Computed values

As measured, Au2 Mn1 (I4/mmm) has a saturation moment per atom of 1.13 μB (tetragonal, in a saturating field, field-induced ferromagnetic state, fields up to 300 kOe, pulsed-field magnetization). When Au2 Mn1 (I4/mmm) is calculated with DFT (r2SCAN), the net magnetic moment is 1.4 μB per atom.

We ran DFT (LDA) on CoPdAg2In (P3m1) (+0.8% biaxial strain in the (0001) plane) and found that its net magnetic moment is 0.3 μB per atom.

When Rh2Cu3 (I4/mmm) (at 4 GPa) is calculated with optB88-vdW (remark: doubtful), the net magnetic moment is 0.1 μB per atom.

When Fe3CoPt2 (P4/mmm) is calculated with DFT (r2SCAN), the net magnetic moment is 2.0 μB per atom.

When NiPtBr6 (R-3) is calculated with vdW-DF-cx (remark: not the ground state), the net magnetic moment is 0.3 μB per atom.

We ran hybrid DFT (HSE06) on Al5 Co2 Ga1 Ti4 (I4/mmm) and found that its net magnetic moment is 0.1 μB per atom.

When In2 Mn1 S2 Se2 (P1) (same cell size and shape as MnGa₂S₂Se₂) is calculated with hybrid DFT (HSE06), the net magnetic moment is 0.7 μB per atom.

We ran hybrid DFT (HSE06) on Mo3Rh2Co (P-6m2) and found that its net magnetic moment is 0.4 μB per atom.